Computed values

monoclinic ordered Hf0.5Zr0.5TaNbN3 (Cm, no. 8) by r2SCAN (remark: doubtful: it includes the strain energy of another functional's geometry) → excess enthalpy over a mechanical mixture of Cm HfTaNbN3 and Cm ZrTaNbN3 -0.848 meV per atom